Calculated properties

Q: What does r²SCAN molecular dynamics give for the recoil ejection of SiH3 from the surface of bare buckled-dimer Si(100)-p(2×2) + H (13.5 nm⁻²) (1.18 nm² cell, 0 K, one simulation of a 3.858 eV kick along the outward normal to the whole SiH3 unit, which is anchored by 1 Si-Si bond and whose Si sits 0.90 Å below the top atom)?
A: The SiH3 height at 10.62 fs relative to its initial position is 0.50 Å, the SiH3 height at 23.44 fs relative to its initial position is 1.02 Å, the SiH3 height at 38.84 fs relative to its initial position is 1.51 Å, the SiH3 height at 63.04 fs relative to its initial position is 2.04 Å and the SiH3 height at 96.04 fs relative to its initial position is 2.52 Å.